DFT results

formula; space group; case; functional; remark; result
WMoRuIr; Pmmm; neutral Ru-on-Mo antisite, 32-atom cell, from the pure elements; HSE06; doubtful: it includes the strain energy of another functional's geometry; formation energy -0.13 eV
BaFeCoP2; I-4m2; -; HISS; -; density of states within about 0.4 eV of the Fermi level 0.271 states/eV per atom
delafossite LaCuO2; R-3m; Nb substituting for La, 1 in 8; PBEsol; doubtful; substitution energy 4.58 eV
Ti4WMn5; P4/mmm; -; MACE-MPA-0 (machine-learned potential); -; bulk modulus 196 GPa